[MS2] YAl3F12 (space group Im-3m) (remark: doubtful): orientationally averaged effective hole mass (harmonic average) = 4.737 m_0
[optB88-vdW] rucklidgeite (Bi2PbTe4), 2D sheet, thickness of 2 layers: orientationally averaged effective hole mass (harmonic average) = 0.652 m_0